InAl3AsSb3 (Cm), +1% biaxial strain in the (001) plane
functional: DFT (r2SCAN)
computed bandgap: 0.74 eV

PtSi2 (Fm-3m, #225), on the lattice of NiSi2
functional: hybrid DFT (HSE06)
computed bandgap: 0.00 eV